DFT results

| formula | symmetry | case | functional | remark | result |
|---|---|---|---|---|---|
| C | Fd-3m | Si on C's site next to a vacancy of C, charge +1, spin 1/2, about C2h symmetry | DD-PBE0 on HSE06 geometries | - | total carbon spin population 0.98 electrons; total silicon spin population 0.02 electrons |
| CuAu-ordered GaAlAs2 | - | Br on As's site, an ordered alloy | r2SCAN with HSE06 band edges | a charge may not be stable | (+/2+) thermodynamic transition level above the valence band edge 1.40 eV; (+/2+) thermodynamic transition level below the conduction band edge 0.44 eV; (0/+) thermodynamic transition level above the valence band edge 1.41 eV; (0/+) thermodynamic transition level below the conduction band edge 0.44 eV |
| Ce(P2O7)(H2O)6⁻ (aq) | - | square antiprismatic, doublet, ligand bound by 2 phosphoryl O; ligand, in any protonation state: pyrophosphate | ωB97M-V/SMD//B3LYP-D4 with no outer waters | - | Ce–O (ligand phosphoryl) Wiberg bond order 0.54; lowest Ce–H2O bond order (Wiberg) 0.25; WBI_max(Ce–OH₂) 0.32 |
| bare rutile SnO2(110) | - | band of the antisymmetric Sn-O stretch of O bonded to Hf and three Sn (the lower in wavenumber of 2 such; one mode per cell) at the reacting site after the step HfCl4 → HfCl3* + Cl*, 1.3 nm² cell | GGA-PBEsol | not checked against measurements; the product may have lower forms; less sure, as it couples to atoms that were held | infrared band strength per cell for out-of-plane polarisation 0.0 km/mol |
| amorphous Ga-Zn-O with Ga:Zn = 2:1 | - | Zn atom (bonded to 4 O; 3.41 Å from the defect) at interstitial H (charge +1; as a hydroxyl; nearest metals Zn at 2.4 Å, Zn at 2.5 Å, Ga at 2.6 Å, Zn at 2.7 Å and Ga at 3.0 Å) | r²SCAN | such values missed their lab check; a learned potential made the glass; includes a lasting rearrangement of the glass | ⁶⁷Zn quadrupole coupling constant (C_Q) -27.1 MHz; quadrupole asymmetry parameter η 0.44 |
| MoC | P-6m2 | Y migration by the vacancy mechanism, on Mo's site, paired with a vacancy of Mo | r²SCAN | not checked against measurements | vacancy–solute binding energy, positive for attraction 1.23 eV |
| elementary step IrCl(CO)3* → Ir(CO)3* + Cl* on IrAl(110) (Al/Ir termination, Ir precoverage 15.6 nm⁻²) | - | A = 1.02 nm² | rev-vdW-DF2 | - | breaking Ir-Cl bond distance at the TS 3.06 Å; transition-state imaginary-mode wavenumber with immobile slab atoms, sign dropped 94 cm⁻¹; Bader charge on the adsorbate in the transition state (net) -0.53 e; zero-point energy correction to the forward activation energy -0.01 eV |
| clean Rh(111) surface | - | band of the symmetric Ru-C stretch of CH bonded to two C and Ru (one mode per cell) at the reacting site after the step RuCp2 → Ru(C5H5)* + C5H5*, simulation cell of 1.0 nm² | GGA-PBEsol | such values missed their lab check in r2SCAN+rVV10; the product may have lower forms | harmonic vibrational frequency 325 cm⁻¹ |